DFT results

r2SCANh predicts that AlGaO2 in Imm2 (remark: doubtful: it includes the strain energy of another functional's geometry) has an E_mix (ref. GaO and AlO, both Immm) of -56.02 meV/atom.